formula, method, remark, reaction enthalpy at 298 K [kJ/mol]
homogeneous gas-phase protolytic reaction between Pt(CH3)Cl(CO)2 and HCl producing PtCl2(CO)2 and CH4, PBE0-D3(BJ)//ωB97X-D3(BJ), the same calculation in ωB97M-V missed its lab check on transition metals' reaction enthalpies, -67.0